Computed values

Formula & System & Theory & Remark & Electric quadrupole coupling constant C_Q of the O-17 nucleus [MHz] \\
\hline
a-InGaZnO4 obtained at a quenching rate of 3 K ps⁻¹ & O atom (bonded to 2 Ga and 2 Zn; 3.01 Å from the defect) at interstitial H (charge +1; as a hydroxyl; nearest metals Zn at 2.4 Å, Zn at 2.5 Å, In at 2.7 Å, Ga at 2.7 Å and Zn at 2.8 Å) & LAK on r²SCAN geometries & such values missed their lab check; a learned potential made the glass; includes a lasting rearrangement of the glass & -2.71 \\